Calculated properties

We ran HSE06 on interstitial H in rhombohedral YOF (space group R-3m) (with the pure elements as reservoirs) (remark: a lower state may be missing; not checked against measurements) and found that its energy of defect formation with the Fermi level at the gap centre is 0.64 eV, its lowest-formation-energy charge state at midgap is 1 e, its defect formation energy ΔHD,q (q = +1, EF = EV) is -2.68 eV and its defect formation energy ΔHD,q (q = -1, EF = EV) is 5.31 eV.
When a Ga atom (bonded to 5 O; 3.26 Å from the defect) at an O vacancy holding one H (charge +1; as H on metal; the missing O was bonded to 1 In and 2 Ga; nearest metals Ga at 2.1 Å, In at 2.3 Å, Ga at 2.7 Å, Ga at 3.3 Å and In at 3.5 Å) in amorphous indium gallium oxide with an atomic In:Ga ratio of 3:1 is calculated with r2SCAN (remark: such values missed their lab check; a learned potential made the glass), the ⁷¹Ga quadrupole coupling constant (C_Q) is 9.2 MHz and the EFG asymmetry parameter η is 0.73.